Calculated properties

disordered RuO2 layer on Ru(0001), with 3.8 OH per nm² (a model of ruthenium's native oxide), tricarbonyl(trimethylenemethane)ruthenium adsorbed, 1.57 nm² cell; r²SCAN+rVV10 (remark: includes a change of the surface's moments; one patch of a glass that a learned potential made; the adsorbed molecule has a nearly broken bond); closest C···Ru contact, C of the molecule to Ru of the surface: 1.89 angstrom; closest Ru···O contact, Ru of the molecule to O of the surface: 1.97 angstrom; maximum Ru-C bond elongation upon adsorption: 44 %; net charge of the adsorbed molecule by Bader charge analysis: 0.23 e